Calculated properties

Task: estimate the r²SCAN on HSE06 geometries result for Cr_Sn in rutile SnO2 (charge -1, spin 3/2, about D2h symmetry, nucleus: Sn with 6 O at 2.03 to 2.09 Å, 3.68 Å from the atom with the most spin, mean of 4 alike) (remark: the isotropic part lacks core polarization).
Answer: ¹¹⁹Sn isotropic hyperfine parameter -32.5 MHz and anisotropic ¹¹⁹Sn hyperfine coupling constant b (A∥ = a + 2b) -0.93 MHz